ZnNi(CN)4 (space group P4/nmm) by r2SCAN meta-GGA => magnetic moment 0.0 μB per atom
Sr(SCN)2 (space group C2/c) by DD-r2SCANH with spin-orbit coupling => excess of the smallest direct bandgap over the fundamental bandgap at the DD-r2SCANH level 0.08 eV